Q: What does DFT-r2SCAN give for Ta2Mo3N2 in I4/mmm, tetragonal?
A: The volume is 12.8 Å³ per atom.

Q: What does r2SCAN+rVV10 give for tungsten telluride (WTe2) in Pnma, orthorhombic?
A: The energy of formation is -0.12 eV per atom.
Experiment gives WTe2 (Pmn21) a formation enthalpy of -0.131 eV/atom (single crystal, 298.15 K, fluorine combustion calorimetry).